First-principles data

* alpha-AlF3 [R-3c], substitutional W impurity at the Al site: DD-RSH-CAM nearest-neighbour W–F distance, charge state -3 1.98 Å, W off-site displacement, q = -3 0.74 Å